Task: estimate the r2SCAN+rVV10 result for the reaction O-[C3H9Si]* + HfCp(NMe2)3 → O-Hf(C5H5)(NMe2)2* + [C3H9Si]NMe2 (HfCp(NMe2)3 = (cyclopentadienyl)tris(dimethylamido)hafnium) at a full inhibitor layer of (dimethylamino)trimethylsilane (bound by SiMe3(NMe2) + H* → SiC3H9* + C2H7N; 2.8 per nm²), less one molecule per cell, on a-SiO₂ with an OH site density of 4.1 sites/nm² (1.45 nm² cell) (remark: one patch of a glass that a learned potential made; the slab has a lower form).
Answer: Bader atomic charge of the O atom taking part in the reaction, at the transition state -1.62 e, Bader atomic charge of the Si atom taking part in the reaction, at the transition state 2.94 e, Bader atomic charge of the Hf atom taking part in the reaction, at the transition state 2.37 e and Bader atomic charge of the N atom taking part in the reaction, at the transition state -1.32 e

Task: estimate the r2SCAN+rVV10 result for the reaction [C11H19O2]* + HfCl4 → Cl* + [C11H19O2]HfCl3* at a full inhibitor layer of 2,2,6,6-tetramethyl-3,5-heptanedione (enol) (bound by Hthd + OH* → C11H19O2* + H2O; 1.7 per nm²) on amorphous HfO2 with 6.7 OH per nm² (1.19 nm² cell) (remark: an unconfirmed saddle; one patch of a glass that a learned potential made).
Answer: Bader atomic charge of the O atom taking part in the reaction, at the transition state -1.30 e and Bader atomic charge of the Cl atom taking part in the reaction, at the transition state -0.67 e

Task: estimate the r2SCAN+rVV10 result for the reaction O-H* + MoO2Cl2 → O-MoO2Cl* + HCl at a full inhibitor layer of benzenethiol (bound by PhSH + OH* → C6H5S* + H2O; 2.7 per nm²), less one molecule per cell, on amorphous Al2O3 with 7.2 OH per nm² (1.11 nm² cell) (remark: one patch of a glass that a learned potential made; the slab has a lower form).
Answer: Bader atomic charge of the O atom taking part in the reaction, at the transition state -1.37 e, Bader atomic charge of the H atom taking part in the reaction, at the transition state 0.48 e, Bader atomic charge of the Mo atom taking part in the reaction, at the transition state 2.56 e and Bader atomic charge of the Cl atom taking part in the reaction, at the transition state -0.53 e